NiAu4Ag (space group P4/mmm) by DFT-PBEsol => elastic constant C33 186.6 GPa, elastic constant C44 59.09 GPa, VRH Poisson's ratio 0.402, longitudinal sound velocity v_l (polycrystalline) 3.596 km s⁻¹, transverse elastic wave velocity in the polycrystal 1.453 km s⁻¹, θ_D^el 195.2 K
SrRh₂Sn₂ (space group Cmme, No. 67) by DFT-r2SCAN => density of electronic states g(E) within roughly 0.4 eV on either side of the Fermi level 0.553 states/eV per atom
Mg₅Zr₃Ta (space group Imm2, No. 44) by DFT-PBEsol => average volume per atom 21.5 Å^3/atom
NbW₅Mo₂ (space group I4/mmm, No. 139), neutral antisite niobium on the molybdenum sublattice, 32-atom cell, from the pure elements by DFT-HSE06 (remark: doubtful: it includes the strain energy of another functional's geometry) => formation energy E_f -0.22 eV